crystal; space group; system; method; remark; result
MgY2Ag intermetallic; No. 225; -; DFT (LDA); -; heat of formation -0.18 eV atom⁻¹
BiAsS3; Pmn21; -; rVV10; -; "hole effective mass m_h* harmonically averaged over directions 0.845 mₑ; maximum phonon frequency at Γ (simulation cell) 335.4 cm-1"
calcium iridium hydride Ca2IrH5; No. 107; -; DFT (LDA); -; lowest zone-center optical phonon frequency (negative if imaginary) 160.2 cm-1
KSnFI2; No. 11; -; r2SCAN+rVV10; -; heat of formation -1.76 eV atom⁻¹
ZrCu2Ge2; Fmmm; -; DFT-r2SCAN; -; average volume per atom 15.4 Å3/atom
BaPdZn2Si; I4mm; -; SevenNet-l3i5 (machine-learned potential); -; average volume per atom 21.4 Å3/atom
Rb5AuI4; I4/mmm; -; DFT-PBEsol; -; "C13 2.80 GPa; C33 27.15 GPa; C44 2.70 GPa; Voigt-Reuss-Hill Poisson ratio ν_VRH 0.295; polycrystalline P-wave velocity 2.123 km s⁻¹; polycrystalline transverse sound velocity 1.145 km s⁻¹"
hafnium zirconium tin sulfide HfZrSnS6; No. 8; -; r2SCAN+D3(BJ); -; "a 19.11 Å; b-axis length 3.646 Å; unit-cell edge length c 5.910 Å; D_calc 4.684 g cm⁻³; mean nearest-neighbor separation 2.529 Å; β angle of the conventional unit cell 90.78 °"
YSc5AlN7; R3m; -3% uniaxial strain along [1-100]; DFT-PBEsol; without LO-TO splitting; highest phonon wavenumber at q = 0 (without LO–TO splitting) 678 cm-1
ordered Mg0.5Hg0.5Se0.5Te0.5; No. 156; -; TASK; -; hole effective mass m_h* harmonically averaged over directions 0.264 mₑ
ordered BeGe0.5Si0.5P2; No. 82; -; DFT-r2SCAN; without LO-TO splitting; highest phonon wavenumber at q = 0 (without LO–TO splitting) 601 cm-1
TaGeSi; No. 22; -; LAK; -; D(E) averaged from about 0.2 eV below to about 0.2 eV above E_F 0.233 states/eV per atom
ScZr2AgCu2Al3; Amm2; -; DFT-HSE06; -; heat of formation -0.41 eV atom⁻¹
Ra3Sr2CaSe3Te3; No. 8; -; r2SCAN+D3(BJ)-ATM; -; calculated band-gap energy 2.18 eV
gold vanadium selenide Au3VSe4; No. 215; -; PBEsol+DMFT; -; "largest screened d-shell local moment in the paramagnetic phase 0.116 Bohr magnetons; maximum short-time (τ = 0) d-shell moment 1.813 Bohr magnetons"
aluminum nitride AlN; No. 225; (111) biaxial strain, ε = -1.5%; PET-OMAD-S+D3(BJ) (machine-learned potential); -; "E_strained − E_unstrained 8.746 meV per atom; mean in-plane stress σ_∥ (positive = tensile) -11.82 GPa"